Calculated properties

## Zr-site co-substituted SrZrO3 perovskite (1 Mg + 2 Nb, 8-f.u. cell), lowest-energy configuration found, zero stress, space group P-1, pseudocubic axes with a ≤ b ≤ c
PBEsol results
remark: the same calculation in r2SCAN+rVV10 missed its lab check
soft-mode frequency along a: 88 cm-1
soft-mode frequency along b: 80 cm-1
soft-mode frequency along c: 94 cm-1
soft-mode share of the ionic permittivity along a: 0.15
soft-mode share of the ionic permittivity along b: 0.16
soft-mode share of the ionic permittivity along c: 0.13

## surface reaction Al(CH3)Cl_ads → AlCl_ads + CH3_ads over Co(0001)
harmonic transition-state theory on optB88-vdW//rev-vdW-DF2 results
remark: the same calculation in rev-vdW-DF2 missed its lab check on barriers
log10 of the forward rate constant in s⁻¹ (200 °C): 7.8
log10 of the forward rate constant in s⁻¹ (300 °C): 8.5
log10 of the forward rate constant in s⁻¹ (400 °C): 9.0
log10 of the backward rate constant in s⁻¹ (300 °C, per site at unit coverages): 8.4

## alpha-Al2O3 (R-3c), Se on O's site, charge +4, Se relaxed off the site, like an interstitial beside a vacancy, no free-carrier scattering, 1e20 defects/cm³, averaged over directions
PBEsol (partly with r²SCAN force constants) + T-matrix and Boltzmann transport results
remark: the same calculation in r2SCAN missed its lab check on dopants that give free carriers; the defect's scattering is probably a little low
lattice thermal conductivity at 300 K (with only the defect's force-constant change): 23.8 W/(m K)

## amorphous Ga2O3, Ga atom (bonded to 5 O at 1.84 to 2.11 Å), defect-free, quenched sample 7
LAK on r²SCAN geometries results
remark: such values missed their lab check; a learned potential made the glass
quadrupole coupling C_Q of ⁷¹Ga: -29.0 MHz

## α-quartz SiO2 (P3221), Zr_Si-Va_Si associate, spin-polarized, total moment 1 μB at charge state +1 and 0 μB at charge state 0
HSE06 + one-dimensional multiphonon theory results
remark: from an extrapolated curve; near or past the s-wave limit, so it only shows fast capture; such values missed their lab check badly, and real capture can be far faster
direct multiphonon capture cross-section at 300 K (hole capture at charge 0): 5.1e-15 cm²
direct multiphonon capture cross-section at 150 K (hole capture at charge 0): 6.5e-15 cm²
direct multiphonon capture cross-section at 450 K (hole capture at charge 0): 4.4e-15 cm²
direct multiphonon capture coefficient at 300 K (hole capture at charge 0): 2.9e-08 cm³/s
activation energy of the capture cross-section near 300 K (hole capture at charge 0): -0.01 eV

## monoclinic (P21/c) HfO2 with Nd on 6.25% of the cation sites and compensating vacancies on 1.56% of the O sites, clamped to the polar phase's (001) plane at 0% biaxial strain, in its own lowest orientation, one quasi-random Hf30Nd2O63 cell
r²SCAN+rVV10 results
volume per cation site: 34.50 Å³
mean in-plane stress (positive if tensile): -0.9 GPa

## Si2N2O (Cmc21), Ni on Si's site, charge -1, spin 3/2, about C1 symmetry, nucleus: Si with 1 O at 1.63 Å and 3 N at 1.68 to 1.73 Å, 3.0 Å from the atom with the most spin
HSE06 results
remark: the isotropic part lacks core polarization
isotropic ²⁹Si hyperfine coupling a: 1.45 MHz
axial ²⁹Si hyperfine coupling b (A∥ = a + 2b): -0.41 MHz

## single Al adatom at an A-type step on Al(111) with Zn in every other edge site
transition-state theory on RPBE with r²SCAN+rVV10's prefactor results
remark: the same calculation in r2SCAN+rVV10 missed its lab check on barriers; the adatom is metastable, as it's lower once it enters or rearranges the surface; the added element's arrangement is assumed
rate per path of hopping along the step's foot (25 °C): 2.2e+06 s⁻¹
rate per path of hopping along the step's foot (100 °C): 4.3e+07 s⁻¹
rate per path of hopping along the step's foot (250 °C): 1.3e+09 s⁻¹
rate per path of hopping along the step's foot (400 °C): 8.6e+09 s⁻¹